Simulation summary

gamma-indium monoselenide, gold at an interstitial site, under the most favourable growth conditions for the dopant, Δμ_Au = 0 eV relative to the elemental phase | r²SCAN+rVV10 with HSE06 band edges (remark: a lower state may be missing; not checked against measurements) | defect formation energy at the valence band maximum (q = +1) 0.73 eV | defect formation energy at the valence band maximum (q = 0) 1.56 eV | defect formation energy at the valence band maximum (q = -1) 2.52 eV | defect formation energy at the valence band maximum (q = -2) 4.54 eV | formation energy (EF = Eg/2) 1.31 eV
α-cristobalite SiO₂(101) surface with 4.9 single silanol groups per nm², band of the skeletal bend at CH bonded to two C and Hf (mixed with the bend of CH bonded to two C and Hf; skeletal bend at Hf bonded to five C, N and two O; the higher in wavenumber of 2 such; 2 modes per cell) at the reacting site before the step O-Hf(C5H5)(NMe2)(OH)* + H2O → O-Hf(C5H5)(OH)2* + HNMe2 (earlier: HfCp(NMe2)3 binds at O-H and loses NMe2 as HNMe2, then H2O replaces the grafted group's NMe2 with OH, releasing HNMe2), 1.6 nm² per periodic cell | DFT (PBEsol) (remark: not checked against measurements) | IR intensity per cell with the field normal to the surface 0.0 km/mol
C vacancy with added 4 H near the interface of SiO2 on the polar faces of 4H-SiC, interface 1 (SiO₂ on the silicon face, (0001), of 4H-SiC), 3.8 Å into the 4H-SiC | r2SCAN meta-GGA (remark: one site in one model; the same calculation in HSE06 missed its lab check) | position of the +2/0 charge transition level relative to the valence-band maximum of 4H-SiC 0.17 eV
bare wurtzite ZnO(10-10), ordered monolayer of the thiol C7H8S (R-SH → RS* + H*, R = benzyl, H* on a surface anion), 3.98 molecules per nm², 2 per cell | r²SCAN+rVV10 on rev-vdW-DF2 geometries (remark: not checked against measurements) | SAM formation energy per molecule vs the unfunctionalized surface and gas-phase precursor (negative if exothermic) -2.39 eV
gallium zinc oxide (amorphous, 5 Ga per 1 Zn), Ga atom (with a share of the trapped electrons; neighbours O at 1.86, 1.89 and 1.91 Å; nearest metal Ga at 2.40 Å; 1.43 Å from the defect) at an O vacancy with one H 2.2 Å away (charge -1; as H on metal; the missing O was bonded to 2 Ga and 1 Zn; the metals nearest to the vacant site are Ga at 1.4 Å, Ga at 1.6 Å, Zn at 2.4 Å, Ga at 2.7 Å and Zn at 3.1 Å) | HSE06 ΔSCF on r²SCAN geometries (remark: not checked against measurements; a learned potential made the glass; metals trap two of the electrons; without the cell's charged background, about 0.2 eV higher per unit of positive charge) | XPS chemical shift ΔEb of the Ga 2p level relative to its mean in the defect-free film -0.54 eV
ferroelectric Pca2_1 ZrO₂(001) film sandwiched between Mo(110) electrodes under short-circuit conditions, ferroelectric thickness 8 cation layers, mismatch strain applied to the bcc Mo metal, abrupt junctions, one domain, P referred to centrosymmetric cubic fluorite | LDA on r²SCAN+rVV10 geometries (remark: not checked against measurements) | normal component of the electric field within the film (negative if directed against the polarisation) -0.2 MV/cm
amorphous In-Ga-Zn-O (In:Ga:Zn = 5:1:6), O atom (bonded to 1 In, 1 Ga and 2 Zn; 3.66 Å from the defect) at interstitial H (charge -1; as H on metal; nearest metals Zn at 1.7 Å, In at 1.9 Å, Zn at 2.2 Å, Zn at 3.3 Å and Zn at 3.3 Å) | r2SCAN meta-GGA (remark: not checked against measurements; a learned potential made the glass; usually not the lowest form at this charge; without the cell's charged background, about 0.2 eV higher per unit of positive charge; with the core hole its sign may differ) | initial-state O 1s core-level shift (CLS) from the mean O binding energy in the defect-free film 0.21 eV | initial-state chemical shift of the O 1s XPS binding energy from the same atom's defect-free value -0.29 eV
WSi₂ (tungsten disilicide) (I4/mmm), substitutional calcium on the silicon site | PBEsol on r²SCAN geometries (remark: not checked against measurements; may not be converged with the cell's size) | dissolution energy of Ca with elemental bulk Ca and Si as reference states 3.85 eV
wurtzite Al₀.₇₅Sc₀.₂₅N with substitutional Si (8.33% of cations) and substitutional C (8.33% of anions), unstressed, one Al₃₂Sc₁₂Si₄C₄N₄₄ SQS, +P to −P along the lowest unconstrained path located, 48 f.u. switched | HSE06 on r²SCAN+rVV10 geometries | calculated energy band gap (at the transition state) 3.3 eV
the reaction Ir(hfac)(CO)2(g) + 3 O3(g) + 9/2 H2(g) → Ir(s) + CF3CHO(g) + CO2(g) + 3 CO(g) + 3 O2(g) + CH4(g) + H2O(g) + 3 HF(g), hfac: hexafluoroacetylacetonate | CCSD(T) with measured sublimation enthalpies | ΔHr at 298 K -12.41 eV
2D α-In₂Se₃-like AlInS₂Se with the bottom-to-top atomic sequence S-Al-Se-In-S, polar form: fourfold metal down, structure: reversed, fourfold metal up, lattice of the polar form | DFT-LDA (remark: not checked against measurements) | ΔE_tot w.r.t. the polar polymorph -25.50 meV per 5-atom cell | V(top vacuum) − V(bottom vacuum) 1.476 V
gaseous AlClBr2, name: dibromochloroaluminium | binary-encounter-Bethe (BEB) theory on G0W0 levels//ωB97X-D3(BJ) (remark: not checked against measurements) | total electron-impact ionization cross section Q_ion(12 eV) 0.212 Å² | total electron-impact ionization cross section Q_ion(15 eV) 2.40 Å² | total electron-impact ionization cross section Q_ion(20 eV) 6.21 Å² | total electron-impact ionization cross section Q_ion(30 eV) 10.8 Å² | total electron-impact ionization cross section Q_ion(50 eV) 13.9 Å² | total electron-impact ionization cross section Q_ion(70 eV) 14.1 Å²
monoclinic hafnia, barium–tantalum defect pair (Ba_Hf–Ta_Hf), charge 0, spin 1/2, about C1 symmetry, nucleus: Ba with 8 O at 2.41 to 3.28 Å, part of the defect, 4.42 Å from the atom with the most spin | HSE06 hybrid DFT (remark: this charge is never the stable one; the isotropic part lacks core polarization) | principal ¹³⁷Ba hyperfine value (smallest in size) 57.8 MHz | principal ¹³⁷Ba hyperfine value (middle in size) 58.3 MHz | principal ¹³⁷Ba hyperfine value (largest in size) 141 MHz
polar orthorhombic (Pca21) Hf₀.₅Zr₀.₅O₂ with Zn on 3.12% of the cation sites and compensating vacancies on 1.56% of the O sites, in-plane cell vectors of the polar phase's (001) plane scaled by +2% biaxial strain, own orientation of lowest energy, one special quasi-random Zr₁₆Hf₁₅ZnO₆₃ cell | DFT-LDA (remark: not checked against measurements) | ΔE vs. polar Pca21 film -13.5 meV per formula unit
transfer of the cyclo[CCHCHCHCHCH] ligand from Ru(cyclo[CCHCHCHCHCH])(chd)* to the Ru(0001) surface, leaving Ru(chd)*, chd: 1,3-cyclohexadiene | harmonic transition-state theory on optB88-vdW//rev-vdW-DF2 (remark: the same calculation in rev-vdW-DF2 missed its lab check on barriers; an adsorbate's ring lies on the surface, and has nearly left its metal) | log10 k_fwd (s⁻¹) at 200 °C 7.5 | log10 k_fwd (s⁻¹) at 300 °C 8.5 | log10 k_fwd (s⁻¹) at 400 °C 9.2
gallium zinc oxide (amorphous, 2 Ga per 1 Zn), Ga atom (neighbours O at 1.83, 1.83 and 1.94 Å; H at 1.60 Å; nearest metal Zn at 2.80 Å; 1.6 Å from the defect) at an O vacancy holding one H (charge +1; as H on metal; the missing O was bonded to 2 Ga and 2 Zn; nearest metals Ga at 2.2 Å, Zn at 2.4 Å, Ga at 2.4 Å, Zn at 2.6 Å and Ga at 3.5 Å) | LAK on r²SCAN geometries (remark: such values missed their lab check; a learned potential made the glass) | C_Q (e²qQ/h) of ⁷¹Ga 25.6 MHz | electric-field-gradient (EFG) asymmetry η 0.43
cyclo[CH₂CH₂CH₂CH₂CH₂CH₂CH₂CH₂] adsorbed on the mixed Al/Cu termination of θ-CuAl₂(101) | optB88-vdW//rev-vdW-DF2 (remark: the same calculation in rev-vdW-DF2 missed its lab check on binding energies) | Gibbs adsorption energy within the harmonic approximation at 200 °C and 10 Pa 0.58 eV | Gibbs adsorption energy within the harmonic approximation at 300 °C and 10 Pa 0.83 eV | Gibbs adsorption energy within the harmonic approximation at 400 °C and 10 Pa 1.07 eV
non-crystalline LaAlO₃, reaction Al-O + H2O → Al-OH + H-O of one molecule with one Al-O bond, Al–O scission at a site chosen as representative, 1.73 Å bond, target Al bound to 4 O, leaving-group O shared by 2 Al and 2 La at 84°, 118° and 131° to the cleaved bond | r²SCAN+rVV10 (remark: this method missed its lab check on reaction energies; a learned potential made the glass; other bonds change too; the search is unsure in glasses with a metal; the attacked bond doesn't fully break) | ΔG of reaction at 25 °C, 1 bar per gas 1.39 eV | ΔG of reaction at 400 °C, 1 bar per gas 2.03 eV | ΔG of reaction at 900 °C, 1 bar per gas 2.85 eV
Ta (tantalum metal) (P4₂/mnm), S bound to a monovacancy, ground-state Ta vacancy site, 8 Ta around S, vacancy formation counted, S reference gas-phase S₂ | r2SCAN meta-GGA (remark: not checked against measurements) | solution energy E_sol excluding zero-point energy -1.20 eV | solution energy E_sol including zero-point energy -1.18 eV
amorphous sp²-bonded BN, reaction B-N + H2S → B-SH + H-N of one molecule with one B-N bond, at one 1.48 Å bond picked for a low transition state and for a low product, with the attacked B bonded to 3 N, and the leaving N to 3 B at angles of 102° and 143° to the bond | PBE0-D3(BJ) on r²SCAN+rVV10 geometries (remark: barely checked against measurements; the glass is a bond-switching model; probably about 0.2 eV too low, to judge by coupled cluster on molecules; the highest of 2 saddles) | transition-state energy relative to the gas-phase molecule and pristine glass 0.09 eV | transition-state energy above the molecule's lowest state beside the bond 0.59 eV
4H-silicon carbide (P6₃mc), beryllium–phosphorus defect pair (Be_Si–P_Si), 4H polytype, charge 0, spin 1/2, on the hexagonal site of Si and the quasi-cubic site of Si, about C1 symmetry, nucleus: Be with 3 C at 1.81 to 1.87 Å, part of the defect, 2.28 Å from the atom with the most spin | DD-PBE0 on HSE06 geometries | isotropic part of the beryllium-9 hyperfine coupling tensor 2.08 MHz | axial component b of the beryllium-9 hyperfine tensor (A∥ = A_iso + 2b) -1.41 MHz | ⁹Be quadrupole coupling constant 1.60 MHz | Voronoi atomic spin population ρ 0.056 electrons
sinoite (disilicon dinitride oxide), substitutional iron on the silicon site, total spin moment of 4 μB in the 0 charge state and 5 μB in the -1 charge state | HISS (remark: this method missed its lab check) | (0/-1) CTL above the VBM 1.35 eV | (0/-1) CTL below the CBM 6.08 eV
H-covered Ge(110), reaction SiH3CH3(g) + H* → SiH2CH3* + H2(g) (exchange with a surface group; the two bonds swap partners) at a surface Ge atom, in-plane supercell area 1.36 nm² | rev-vdW-DF2//r²SCAN+rVV10 (remark: not checked against measurements) | E_ads before reaction (negative = bound) -0.19 eV | energy change on going from the separated reactants to the separated products -0.31 eV | ΔE_rxn from the separated reactants to the adsorbed products, prior to desorption -0.35 eV | desorption energy of the gaseous product 0.04 eV
RuAl (Pm-3m), In migration by the vacancy mechanism, on Al's site, paired with a vacancy of Al | RPBE on r²SCAN geometries (remark: the same calculation in r2SCAN missed its lab check; a structure wasn't relaxed in its final electronic state; an upper bound; the vacancy wasn't relaxed in its final electronic state) | Q at fixed vacancy concentration 2.73 eV